Computed values

Crystal, Symmetry, Case, Method, Theoretical energy band gap [eV]
monoclinic NbWS3Se, "Pm, No. 6", "2D form, 2 layers", HSE06+D3(BJ), 0.00